First-principles data

Formula & Symmetry & System & Functional & Remark & Result \\
\hline
δ′-NbN & P6$_3$/mmc & +2% uniaxial strain along [0001] & DFT (PBEsol) & - & electronic density of states near the Fermi level (within about 0.2 eV) 0.195 states/eV per atom; Fermi velocity averaged over the Fermi surface 4.378 10⁵ m/s; energy relative to the unstrained structure 7.196 meV atom⁻¹; applied uniaxial stress (σ > 0 for tension) 11.28 GPa \\
tetragonal La$_2$ScAlO$_6$ & P4/mmm & - & DFT (PBEsol) & - & a 3.925 Å; c-axis length 7.720 Å; density ρ 6.222 g/cm³; mean nearest-neighbour distance 2.067 Å \\
tetragonal NiAg$_2$Al$_3$ & P4/mmm & +1.5% biaxial strain in the (001) plane & PET-OMat-S (machine-learned potential) & - & mean atomic volume 15.2 A^3/atom \\
monoclinic InGaAlSb$_3$ & Cm & - & PET-MAD-S 1.6 (machine-learned potential) & - & bulk modulus 47 GPa \\
trigonal Nb$_3$VC$_2$ & P3m1 & +3% shear strain between [1-100] and [11-20] & MACE-MPA-0 (machine-learned potential) & - & energy relative to the unstrained structure 4.472 meV atom⁻¹; shear stress 3.588 GPa \\
tetragonal PtMnO$_2$ & P4/mmm & - & DFT (PBE) & - & magnetic moment 0.00 Bohr magnetons per atom \\
rhombohedral GeBi$_2$Sb$_2$I$_2$ & R$\bar{3}$m & -2.4% biaxial strain in the (0001) plane, other dimensions held & rev-vdW-DF2 & doubtful: the gap is so narrow that the bands may be inverted & directionally averaged hole effective mass (harmonic mean) 0.043 m_0 \\
tetragonal TiWNi$_2$ & P4/mmm & - & PET-OMat-S (machine-learned potential) & without LO-TO splitting & highest Γ-point phonon frequency 238 cm^-1 \\
rhombohedral Cd$_2$AsCl & R$\bar{3}$m & at 2 GPa & PET-OMat-S (machine-learned potential) & - & mean atomic volume 23.6 A^3/atom \\
Sc2Ti2O7 & Fd-3m & - & PBE0 & - & theoretical direct band gap 4.673 eV \\
orthorhombic HgZn$_3$Se$_2$Te$_2$ & Pmm2 & +1% uniaxial strain along [100] & PET-MAD-S 1.6+D3(BJ) (machine-learned potential) & - & mean atomic volume 26.8 A^3/atom \\
hexagonal WPtS$_4$ & P$\bar{6}$m2 & - & GFN1-xTB (tight binding) & - & mean atomic volume 16.7 A^3/atom \\